Cs3CdO2(NO3) (#2) was studied in DFT (r2SCAN), where its theoretical band gap equals 1.4 eV. Within DFT (r2SCAN), LaMn3AlN4 (#2) is found to have a theoretical band gap of 0.2 eV. FeScGaIrO6 (#157) was studied in DFT (r2SCAN), where its theoretical band gap equals 0.6 eV. Within hybrid DFT (HSE06), Cs20P6SI14 (#147) is found to have a theoretical band gap of 1.4 eV. BaRu2O6 (#162) was studied in hybrid DFT (HSE06), where its theoretical band gap equals 2.2 eV. MgAl2Se4 (Pm) was studied in hybrid DFT (HSE06), where its theoretical band gap equals 2.1 eV. Within evGW0, CaLaMgTaO6 (#7) is found to have a theoretical band gap of 7.3 eV. La2MgGeO6 (#148) was studied in hybrid DFT (HSE06), where its theoretical band gap equals 6.0 eV. BaGeIrO6 (#149) was studied in hybrid DFT (HSE06), where its theoretical band gap equals 1.6 eV. Within hybrid DFT (HSE06), Ni2P2O6·10H2O (#8) is found to have a theoretical band gap of 5.3 eV. Nb4VN6 (#188) was studied in DFT (r2SCAN), where its theoretical band gap equals 0.0 eV. MgMn4Ge3 (#40) was studied in DFT (r2SCAN), where its theoretical band gap equals 0.0 eV. Ag2FeSbC2O4F12 (#8) was studied in hybrid DFT (HSE06), where its theoretical band gap equals 2.5 eV. Mo3CrRh12 (#187) was studied in DFT (r2SCAN), where its theoretical band gap equals 0.0 eV. Within DFT (r2SCAN), Ba3ScInN4 (#129) is found to have a theoretical band gap of 0.0 eV. Within an optimally tuned hybrid, BeF2 (I41/a) is found to have a theoretical band gap of 14.8 eV. Within r2SCANh, Lu2MgTaO5N (#7) is found to have a theoretical band gap of 5.0 eV. Mo3B (#10) was studied in DFT (r2SCAN), where its theoretical band gap equals 0.0 eV. LaTi4Pd2 (#166) was studied in DFT (r2SCAN), where its theoretical band gap equals 0.0 eV. Within hybrid DFT (HSE06), InVO4 (#141) is found to have a theoretical band gap of 4.2 eV. Sc2Pd5Bi3 (#8) was studied in r2SCAN+rVV10, where its theoretical band gap equals 0.0 eV. Within r2SCAN+rVV10, AcMgAgSb2 (#156) is found to have a theoretical band gap of 0.6 eV. Within hybrid DFT (HSE06), Ti2ReO6 (#14) is found to have a theoretical band gap of 1.7 eV. YAg3PdO4 (#62) was studied in hybrid DFT (HSE06), where its theoretical band gap equals 2.3 eV.